DFT results

Compound & Space group & Theory & Electronic density of states near the Fermi level (within about 0.2 eV) [states/eV per atom] \\
\hline
CaHgGe & P6$_{3}$mc & SCAN & 0.113 \\